TaNi3Al2 (P4/mmm, No. 123) | PET-OMat-S (machine-learned potential) | Hill-averaged shear modulus G_H: 65.94 GPa | polycrystalline Young's modulus (Hill): 175.5 GPa | elastic tensor component C11: 216.0 GPa | elastic tensor component C12: 154.1 GPa | elastic tensor component C13: 151.2 GPa | elastic tensor component C33: 211.5 GPa
ScCoB2 (Amm2, No. 38) | MACE-MPA-0 (machine-learned potential) | Hill-averaged shear modulus G_H: 66.45 GPa | polycrystalline Young's modulus (Hill): 170.6 GPa | maximum phonon frequency at Γ (simulation cell): 879.5 cm^-1 | Voigt-Reuss-Hill Poisson ratio ν_VRH: 0.284 | speed of sound (longitudinal, polycrystalline): 7.010 km s⁻¹ | isotropic aggregate V_S: 3.851 km s⁻¹
ZnCdC2N4 (R-3m, No. 166), 1 + 1 superlattice | rVV10 | Hill-averaged shear modulus G_H: 21.57 GPa | polycrystalline Young's modulus (Hill): 60.36 GPa | elastic tensor component C11: 109.7 GPa | elastic tensor component C12: 72.68 GPa | elastic tensor component C13: 76.71 GPa | elastic tensor component C33: 308.5 GPa
K2AlRhSeS3 (Cm, No. 8), 1 + 1 superlattice | PET-OMAD-S+D3(BJ) (machine-learned potential) | Hill-averaged shear modulus G_H: 38.55 GPa | polycrystalline Young's modulus (Hill): 96.76 GPa | maximum phonon frequency at Γ (simulation cell): 367.2 cm^-1 | Voigt-Reuss-Hill Poisson ratio ν_VRH: 0.255 | speed of sound (longitudinal, polycrystalline): 5.399 km s⁻¹ | isotropic aggregate V_S: 3.096 km s⁻¹
Ti4SnSb (P-3m1, No. 164), 2 + 2 superlattice | SevenNet-0 (machine-learned potential) | Hill-averaged shear modulus G_H: 18.49 GPa | polycrystalline Young's modulus (Hill): 52.52 GPa | Voigt-Reuss-Hill Poisson ratio ν_VRH: 0.420 | speed of sound (longitudinal, polycrystalline): 4.558 km s⁻¹ | isotropic aggregate V_S: 1.691 km s⁻¹ | Debye temperature derived from elastic moduli: 216.1 K
Rh6FeIr (P-3m1, No. 164), 2 + 2 superlattice | MACE-MPA-0 (machine-learned potential) | Hill-averaged shear modulus G_H: 122.1 GPa | polycrystalline Young's modulus (Hill): 316.6 GPa | Voigt-Reuss-Hill Poisson ratio ν_VRH: 0.296 | speed of sound (longitudinal, polycrystalline): 5.731 km s⁻¹ | isotropic aggregate V_S: 3.084 km s⁻¹ | Debye temperature derived from elastic moduli: 425.4 K
VPd2 (Immm, No. 71) | PET-MAD-S 1.6 (machine-learned potential) | Hill-averaged shear modulus G_H: 78.69 GPa | polycrystalline Young's modulus (Hill): 206.7 GPa | Voigt-Reuss-Hill Poisson ratio ν_VRH: 0.313 | speed of sound (longitudinal, polycrystalline): 5.283 km s⁻¹ | isotropic aggregate V_S: 2.756 km s⁻¹ | Debye temperature derived from elastic moduli: 380.1 K
Ti10VCr (P-62m, No. 189), 1 + 1 superlattice | SevenNet-0 (machine-learned potential) | Hill-averaged shear modulus G_H: 16.59 GPa | polycrystalline Young's modulus (Hill): 47.54 GPa | elastic tensor component C11: 135.8 GPa | elastic tensor component C12: 115.4 GPa | elastic tensor component C13: 100.8 GPa | elastic tensor component C33: 157.1 GPa